Computed values

crystal & space group & functional & remark & result & experimental value \\
\hline
ZnAu$_{2}$GeS$_{4}$ & P$\bar{4}$, No. 81 & HSE06 & - & calculated E$_{g}$^dir 3.50 eV & - \\
Mg$_{3}$InP$_{3}$ & R3m, No. 160 & HSE06 & - & calculated E$_{g}$^dir 1.85 eV; calculated E$_{g}$ (with SOC) 1.82 eV; density 2.89 g cm⁻³; E$_{compound}$ − E$_{competing}$ phases 57 meV/atom & - \\
ThRu$_{4}$As$_{10}$P$_{2}$ & Pmmm, No. 47 & HSE06 & - & calculated E$_{g}$^dir 0.88 eV & - \\
pyrochlore Pr$_{2}$Pt$_{2}$O$_{7}$ & - & HSE06 & 4f levels left out & calculated E$_{g}$^dir 3.06 eV & - \\
Sr$_{3}$PbSeS$_{3}$ & P4/mmm, No. 123 & HSE06 & - & calculated E$_{g}$^dir 1.83 eV & - \\
BiRhS & P2$_{1}$3, No. 198 & HSE06 & - & calculated E$_{g}$^dir 1.32 eV & - \\
Pt$_{3}$HfO$_{8}$ & P2/m, No. 10 & HSE06 & - & calculated E$_{g}$^dir 2.83 eV & - \\
NaAu$_{3}$Ga$_{2}$Al$_{2}$S$_{8}$ & Pbam, No. 55 & r²SCANh & - & calculated E$_{g}$^dir 2.91 eV; calculated E$_{g}$ (with SOC) 2.81 eV; density 4.97 g cm⁻³; E$_{compound}$ − E$_{competing}$ phases 37 meV/atom & - \\
BePdSe2 & P-4m2 & HSE06 & - & calculated E$_{g}$^dir 1.58 eV; calculated E$_{g}$ (with SOC) 1.01 eV & - \\
WO$_{2}$ & P2$_{1}$/c, No. 14 & r²SCAN+U & - & calculated E$_{g}$^dir 0.90 eV & - \\
ordered In$_{0.5}$Al$_{0.5}$F$_{2}$ & Cc, No. 9 & HSE06 & - & calculated E$_{g}$^dir 3.48 eV & - \\
Ba$_{2}$ErPaO$_{6}$ & C2/m, No. 12 & HSE06 & 4f levels left out & calculated E$_{g}$^dir 5.48 eV; calculated E$_{g}$ (with SOC) 5.10 eV & - \\
ZnPbP$_{8}$ & P4/nmm, No. 129 & HSE06 & - & calculated E$_{g}$^dir 0.58 eV & - \\
NaAlO$_{2}$ & Ia$\bar{3}$d, No. 230 & r2SCAN & - & calculated E$_{g}$^dir 4.12 eV & - \\
GaAl$_{2}$As$_{3}$ & Cc, No. 9 & HSE06 & - & calculated E$_{g}$^dir 2.32 eV; calculated E$_{g}$ (with SOC) 1.98 eV; density 4.20 g cm⁻³; E$_{compound}$ − E$_{competing}$ phases 3 meV/atom & - \\
CdSiP$_{2}$ & Pna2$_{1}$, No. 33 & HSEsol & - & calculated E$_{g}$^dir 2.35 eV; calculated E$_{g}$ (with SOC) 2.26 eV; density 4.04 g cm⁻³; E$_{compound}$ − E$_{competing}$ phases -111 meV/atom & CdSiP2 (I-42d): band gap = 2.2 eV; CdSiP2 (chalcopyrite, I-42d): smallest direct gap = 2.71 eV (90 K, thermoreflectance), density = 3.97 g/cm³ (pycnometric) \\
BaPbV$_{2}$O$_{7}$ & Cc, No. 9 & HSE06 & - & calculated E$_{g}$^dir 4.30 eV & - \\
ZrSnO4 & Pmn21 & HSE06 & - & calculated E$_{g}$^dir 4.02 eV; calculated E$_{g}$ (with SOC) 4.02 eV & - \\
GeTe2Se2S6O18F6 & P-1 & HSE06+D3 & - & calculated E$_{g}$^dir 2.18 eV; density 3.23 g cm⁻³; E$_{compound}$ − E$_{competing}$ phases 25 meV/atom & - \\
BaSrPdO3 & Fddd & HSE06 & - & calculated E$_{g}$^dir 2.11 eV; calculated E$_{g}$ (with SOC) 2.12 eV & - \\
Ba$_{3}$PbTe$_{4}$ & Pmmm, No. 47 & HSE06 & - & calculated E$_{g}$^dir 2.21 eV & - \\
ScGaTi2NbSbO12 & Cm & HSE06 & - & calculated E$_{g}$^dir 4.04 eV & - \\
Rb$_{2}$Sc(HPO$_{3}$)$_{2}$Cl & P$\bar{3}$m1, No. 164 & HSE06 & - & calculated E$_{g}$^dir 6.28 eV & - \\
Tl$_{2}$BaSnTe$_{4}$ & Pnma, No. 62 & HSE06 & - & calculated E$_{g}$^dir 1.29 eV; calculated E$_{g}$ (with SOC) 1.21 eV & - \\